Benchmark for CrB-type ThRu

### Formation energy
| source | value | notes |
|---|---|---|
| the RPA on formation and cohesion (on r²SCAN's orbitals) | -0.35 eV/atom | calculated |
| rev-vdW-DF2 | -0.51 eV/atom | calculated |
| DFT-PBE | -0.509 eV/atom | calculated |
| DFT-r2SCAN | -0.542 eV/atom | calculated |
| r²SCAN+rVV10 | -0.522 eV/atom | calculated |
| expt. | -121.8 kJ/mol, or -0.6312 eV/atom | formation enthalpy, orthorhombic, 298 K |